## monoclinic F6HgPTl [Cm, monoclinic]
r2SCAN+rVV10 results
V/N: 16 Å3/atom

## Sr2AgZn3 [Imm2]
r2SCAN results
V/N: 25 Å3/atom

## orthorhombic lutetium cobalt germanide LuCoGe [Pnma, orthorhombic]
r2SCAN results
V/N: 17 Å3/atom

## rhombohedral cerium iridium hydride CeIrH6 [R-3m, rhombohedral]
r2SCAN results
V/N: 9 Å3/atom